PBEsol run on (10-11)-oriented 413 MAX phase AlN3Ti4 surface finished: E_surf = 2.23 J/m2
r2SCAN run on (111)-oriented monoclinic Cs8F48H8Hg7Ni surface (Cm), NSP calculation finished: E_surf = 0.19 J/m2